Formula & System & Theory & Remark & Initial-state O 1s binding-energy shift (relative to its element's mean in the defect-free film) [eV] & Initial-state O 1s binding-energy shift (relative to the same atom without the defect) [eV] \\
\hline
amorphous InGaZnO4 of low density (5.53 g/cm³) & O atom (bonded to 1 In and 2 Zn; 3.11 Å from the defect) at interstitial H (charge -1; as H on metal; nearest metals In at 1.8 Å, In at 2.1 Å, Zn at 2.9 Å, In at 3.4 Å and In at 3.5 Å) & r²SCAN & not checked against measurements; a learned potential made the glass; usually not the lowest form at this charge; without the cell's charged background, about 0.2 eV higher per unit of positive charge; with the core hole its sign may differ & -0.53 & -0.14 \\